Calculated properties

α-cristobalite SiO2(101) with 4.9 single silanols per nm², band of the torsion of OH bonded to Si (mixed with the bend of SiH bonded to two N and O; the lower in wavenumber of 2 such; one mode per cell) at the reacting site after the step Hf-O-H* + SiH(NMe2)3 → Hf-O-SiH(NMe2)2* + HNMe2 (earlier: HfCl4 binds at O-H and loses Cl as HCl, then H2O replaces the grafted group's Cl with OH, releasing HCl (three times)), 1.6 nm² cell
functional: r2SCAN+rVV10
remark: not checked against measurements; the product may have lower forms
IR band intensity per simulation cell (electric field along the surface normal): 0.0 km/mol

silicon (001) (clean, 2x1 reconstruction), band of the As-H stretch of AsH2 bonded to Si (the lower in wavenumber of 2 such; one mode per cell) at the reacting site after the step AsH3(g) → AsH2* + H* (at neighbouring atoms of two dimers in one row (bare Si and bare Ge)), computational cell 2.4 nm² in area
functional: r2SCAN+rVV10
remark: not checked against measurements; the product may have lower forms
IR band intensity per simulation cell (electric field along the surface normal): 0.6 km/mol

NH2/NH-terminated β-Si3N4(0001) (6.0 NH2 nm⁻², 6.0 NH nm⁻²), band of the scissor of NH2 bonded to Hf and Si (2 modes per cell) at the reacting site after the step N-H* + N-Hf(NH2)3* → (N)2Hf(NH2)2* + NH3 (earlier: HfCl4 binds at N-H and loses Cl as HCl, then NH3 replaces the grafted group's Cl with NH2, releasing HCl (three times)), computational cell 1.5 nm² in area
functional: PBEsol
remark: not checked against measurements; the product may have lower forms; rough, from few k-points
sum of the two in-plane components of the infrared intensity per cell: 23 km/mol

amorphous InGaZnO4 surface model (OH coverage = 6.9 nm⁻²), band of the In-O stretch of OH bonded to Ga and In (mixed with the Ga-O stretch of OH bonded to Ga and In; one mode per cell) at the reacting site after the step O-H* + AlMe3 → O-AlMe2* + CH4, computational cell 1.2 nm² in area
functional: PBEsol
remark: not checked against measurements; one small patch, and a learned potential made the glass; the product may have lower forms; less sure, as it couples to atoms that were held; rough, from few k-points
sum of the two in-plane components of the infrared intensity per cell: 200 km/mol